Calculated properties

Hf-site Ga near the a-HfO2/a-In3GaZn2O8 interface, 2.0 Å from interface 2 in a-HfO2, coordinated by 7 O; HISS (remark: one site in one model; a metastable level in HSE06; involves a charge at which the stack's own anions bond to each other; the same calculation in HSE06 missed its lab check); Fermi level above the amorphous In3GaZn2O8 VBM at which charge states +1 and 0 have equal formation energy 2.37 eV